First-principles data

| Formula | Symmetry | Theory | Result |
|---|---|---|---|
| BaNi₈As₄ | I4/m, No. 87 | r²SCAN | bulk modulus B 129 GPa |
| RbCrS₂ | R-3m, No. 166 | r2SCAN + SOC | magnetocrystalline anisotropy K -0.037 MJ/m³; MCA energy -0.020 meV per magnetic atom; net spin magnetization 0.40 T |
| Zr₆CON₂ | R3, No. 146 | r²SCAN | wavelength of the dip in reflectivity 430 nm; dip reflectance 38 % |
| Ag₃Mo₂O₈ | Cmce, No. 64 | r²SCAN | plasma energy ħω_p 0.49 eV; rms electron group velocity at E_F 0.98 ×10⁵ m/s; ρλ 234 ×10⁻¹⁶ Ω m²; minimum plasma frequency 0.22 eV; highest plasma frequency ω_p in any direction 0.67 eV; ρλ along the most favorable axis 147 ×10⁻¹⁶ Ω m² |
| La₈Co₂Ru | C2/m, No. 12 | r²SCAN | La 5d contribution to N(E_F) in states per eV per La atom 0.79; La 4f contribution to N(E_F) in states per eV per La atom 0.077; Co 3d contribution to N(E_F) in states per eV per Co atom 0.32; Ru 4d contribution to N(E_F) in states per eV per Ru atom 0.31 |
| Hf2PtCu | P21/m | r²SCAN | Hf 5d contribution to N(E_F) in states per eV per Hf atom 0.74; Pt 5d contribution to N(E_F) in states per eV per Pt atom 0.11; Cu 3d contribution to N(E_F) in states per eV per Cu atom 0.12 |
| Ti₂SnO₆ | P-31m, No. 162 | r²SCAN | O 2p electron count per atom (filled states) 4.9; centroid of the occupied O 2p PDOS (E_VBM = 0) -2.43 eV |
| Na₂MnNpSe₄ | P2/m, No. 10 | r²SCAN | electron effective mass 6.20 m_e |
| MgInGa₂ | Pmmn, No. 59 | r²SCAN | In 5s electron count per atom (filled states) 1.3; occupied In 5s band center relative to the Fermi level -4.51 eV; In 5p electron count per atom (filled states) 1.7; occupied In 5p band center relative to the Fermi level -3.98 eV; Ga 4s electron count per atom (filled states) 1.4; occupied Ga 4s band center relative to the Fermi level -5.63 eV |
| Ti₆AlSi | P-6m2, No. 187 | r²SCAN | enthalpy of formation -0.38 eV atom⁻¹ |
| CrV2Se6 | C2/m | r2SCAN+rVV10 | ρλ along the worst axis 699 ×10⁻¹⁶ Ω m² |
| BiPtO3 | P21/m | r2SCAN shifted to the HSE06 gap | computed onset–gap separation (E_onset − E_gap) 0.37 eV; direct absorption onset at α = 10 μm⁻¹ 2.77 eV; α at 589 nm (direct transitions only) 0.064 per μm; ideal PCE at 0.5 μm absorber thickness (direct transitions only) 13.7 % |